Computed values

| Formula | Symmetry | System | Method | Median speed (heat carriers along the best direction) [km/s] | Median lifetime (heat carriers along the best direction) [ps] |
|---|---|---|---|---|---|
| trigonal BaSb2O6 (barium metaantimonate) | P-31m | 300 K | r2SCAN | 2.2 | 11 |